Computed values

triclinic FrBi$_2$S$_4$ (space group P-1)
functional: r2SCAN+rVV10
electric field gradient V$_{zz}$ at Fr: 9.73 ×10²¹ V/m²
Fr quadrupolar asymmetry parameter η$_Q$: 0.47

rhombohedral Ti$_3$TaCo$_4$ (space group R-3m)
functional: r²SCAN
electric field gradient V$_{zz}$ at Ta: -0.92 ×10²¹ V/m²
Ta quadrupolar asymmetry parameter η$_Q$: 0.00
modulus of the tantalum nuclear quadrupole coupling e²Qq/h: 70.4 MHz
Ta NQR frequency ν$_{NQR}$ (highest line): 15.1 MHz

orthorhombic CrRhP (space group Pnma)
functional: r²SCAN
electric field gradient V$_{zz}$ at Cr: -1.37 ×10²¹ V/m²
Cr quadrupolar asymmetry parameter η$_Q$: 0.89
modulus of the chromium nuclear quadrupole coupling e²Qq/h: 4.98 MHz
Cr NQR frequency ν$_{NQR}$ (highest line): 2.80 MHz
electric field gradient V$_{zz}$ at Rh: 3.61 ×10²¹ V/m²
Rh quadrupolar asymmetry parameter η$_Q$: 0.66

cubic Cr$_4$Al$_{13}$Si$_4$ (space group F-43m)
functional: r²SCAN
electric field gradient V$_{zz}$ at Cr: -2.31 ×10²¹ V/m²
Cr quadrupolar asymmetry parameter η$_Q$: 0.00
modulus of the chromium nuclear quadrupole coupling e²Qq/h: 8.38 MHz
Cr NQR frequency ν$_{NQR}$ (highest line): 4.19 MHz
electric field gradient V$_{zz}$ at Si: -6.47 ×10²¹ V/m²
Si quadrupolar asymmetry parameter η$_Q$: 0.00

γ′-trinickel aluminide
functional: r²SCAN
electric field gradient V$_{zz}$ at Ni: -1.58 ×10²¹ V/m²
Ni quadrupolar asymmetry parameter η$_Q$: 0.00
modulus of the nickel nuclear quadrupole coupling e²Qq/h: 6.21 MHz
Ni NQR frequency ν$_{NQR}$ (highest line): 3.10 MHz
electric field gradient V$_{zz}$ at Al: 0.00 ×10²¹ V/m²

alpha-lead tetragermanate
functional: r²SCAN
electric field gradient V$_{zz}$ at Pb: 17.4 ×10²¹ V/m²
Pb quadrupolar asymmetry parameter η$_Q$: 0.77

triclinic C$_9$H$_9$BrN$_2$O$_4$ (space group P-1)
functional: r2SCAN+rVV10
electric field gradient V$_{zz}$ at Br: 78.1 ×10²¹ V/m²
Br quadrupolar asymmetry parameter η$_Q$: 0.08
modulus of the bromine nuclear quadrupole coupling e²Qq/h: 583 MHz
Br NQR frequency ν$_{NQR}$ (highest line): 292 MHz

tetragonal In$_2$WO$_6$ (space group P4$_2$/mnm)
functional: r²SCAN
electric field gradient V$_{zz}$ at In: 4.00 ×10²¹ V/m²
In quadrupolar asymmetry parameter η$_Q$: 0.72
modulus of the indium nuclear quadrupole coupling e²Qq/h: 74.7 MHz
In NQR frequency ν$_{NQR}$ (highest line): 11.9 MHz
electric field gradient V$_{zz}$ at W: 11.1 ×10²¹ V/m²
W quadrupolar asymmetry parameter η$_Q$: 0.37

triclinic BaCu$_2$SnSeS$_3$ (space group P1)
functional: r2SCAN+rVV10
electric field gradient V$_{zz}$ at Se: 28.5 ×10²¹ V/m²
Se quadrupolar asymmetry parameter η$_Q$: 0.55

orthorhombic HfP$_2$S$_7$ (space group Fddd)
functional: r2SCAN+rVV10
electric field gradient V$_{zz}$ at Hf: 15.5 ×10²¹ V/m²
Hf quadrupolar asymmetry parameter η$_Q$: 0.84
modulus of the hafnium nuclear quadrupole coupling e²Qq/h: 1265 MHz
Hf NQR frequency ν$_{NQR}$ (highest line): 251 MHz
electric field gradient V$_{zz}$ at P: -3.03 ×10²¹ V/m²
P quadrupolar asymmetry parameter η$_Q$: 0.85

U3Ni3Sb4 (space group I-43d)
functional: r²SCAN
electric field gradient V$_{zz}$ at Ni: -1.18 ×10²¹ V/m²
Ni quadrupolar asymmetry parameter η$_Q$: 0.25
modulus of the nickel nuclear quadrupole coupling e²Qq/h: 4.62 MHz
Ni NQR frequency ν$_{NQR}$ (highest line): 2.33 MHz
electric field gradient V$_{zz}$ at Sb: -13.6 ×10²¹ V/m²
Sb quadrupolar asymmetry parameter η$_Q$: 0.12

rhombohedral ordered Ta$_{0.5}$Nb$_{1.5}$P$_3$O$_{12}$ (space group R3)
functional: r²SCAN
electric field gradient V$_{zz}$ at Ta: 2.77 ×10²¹ V/m²
Ta quadrupolar asymmetry parameter η$_Q$: 0.00
modulus of the tantalum nuclear quadrupole coupling e²Qq/h: 212 MHz
Ta NQR frequency ν$_{NQR}$ (highest line): 45.4 MHz